## Al3InSb2As2 [Cm, no. 8]
SOGGA results
computed E_g: 0.00 eV